Simulation summary

compound; space group; functional; result
ZnAl5S8; F-43m; DFT (r2SCAN); "unscreened plasma energy of free electrons 3.18 eV; lowest plasmon 1.42 eV; width of clear window above plasmon 1.34 eV; sunlight absorbed by an opaque piece 68 %; daylight through a 10 nm film 94 %; mean interband ε2 from 800 to 2500 nm 1.7"
NaAg2Br4; Imma; r2SCAN+rVV10; "unscreened plasma energy of free electrons 2.01 eV; least unscreened plasma energy over polarisations 1.48 eV; lowest plasmon 1.80 eV; width of clear window above plasmon 0.89 eV; sunlight absorbed by an opaque piece 76 %; daylight through a 10 nm film 92 %"